Q: What does r2SCAN meta-GGA give for B3Re5V [C2, #5] (spin polarization neglected)?
A: The density is 16.58 g/cm³, the cohesive energy is 7.13 eV/atom and the states at Fermi level is 0.472 per eV per atom.

Q: What does r2SCAN+rVV10 give for MgIn2Te4 [I-4]?
A: The density is 5.15 g/cm³, the energy above competing phases is -11 meV/atom and the cohesive energy is 3.05 eV/atom.
As measured, MgIn2Te4 (β-Cu2HgI4 type, I-42m) has a density of 5.39 g/cm³.

Q: What does r2SCAN+U give for LiLaVO4 [P4/nmm]?
A: The density is 5.31 g/cm³ and the energy above competing phases is 69 meV/atom.

Task: estimate the r2SCAN+U result for MnFeO4 [Cmmm].
Answer: density 4.98 g/cm³ and states at Fermi level 0.31 per eV per atom

Q: What does r2SCAN+rVV10 give for KAgO2 [Pmmm]?
A: The density is 4.88 g/cm³, the energy above competing phases is -54 meV/atom and the cohesive energy is 3.27 eV/atom.

Q: What does r2SCAN meta-GGA give for MgSe2Zn [Pmc21, #26]?
A: The density is 4.19 g/cm³, the energy above competing phases is 16 meV/atom and the cohesive energy is 3.21 eV/atom.

Task: estimate the r2SCAN meta-GGA result for NaCd4P3 [R-3m].
Answer: density 5.15 g/cm³, energy above competing phases -5 meV/atom and cohesive energy 2.21 eV/atom

Task: estimate the r2SCAN meta-GGA result for O6SiSrTe [P-31c, #163].
Answer: density 4.88 g/cm³, energy above competing phases 8 meV/atom and cohesive energy 5.17 eV/atom

Task: estimate the r2SCAN+rVV10 result for Ba2HO3Sc [I4mm, #107].
Answer: density 5.29 g/cm³, energy above competing phases 11 meV/atom and cohesive energy 5.65 eV/atom

Q: What does r2SCAN meta-GGA give for FeO6SbSr2 [I4/m, #87]?
A: The density is 5.99 g/cm³ and the cohesive energy is 5.17 eV/atom.

Q: What does rev-vdW-DF2 give for YOBr [Pmmn]?
A: The density is 4.30 g/cm³ and the energy above competing phases is 71 meV/atom.

Task: estimate the r2SCAN+rVV10 result for Cs2Sn4Se9 [P1].
Answer: density 4.93 g/cm³, energy above competing phases 37 meV/atom and cohesive energy 3.33 eV/atom

Task: estimate the r2SCAN meta-GGA result for IrO4V [I41md, #109].
Answer: density 8.27 g/cm³, energy above competing phases 32 meV/atom and cohesive energy 5.63 eV/atom

Task: estimate the r2SCAN+rVV10 result for GaNbO6Pb2 [Cm, #8].
Answer: density 8.61 g/cm³ and cohesive energy 5.41 eV/atom

Task: estimate the r2SCAN meta-GGA result for GdUIr4 [F-43m].
Answer: density 17.97 g/cm³, energy above competing phases 19 meV/atom, cohesive energy 7.06 eV/atom and states at Fermi level 0.86 per eV per atom

Q: What does r2SCAN+D4 give for NbO2F (niobium dioxyfluoride) [Amm2, #38]?
A: The density is 3.88 g/cm³.
As measured, NbO2F (Pm-3m) has a density of 4 g/cm³.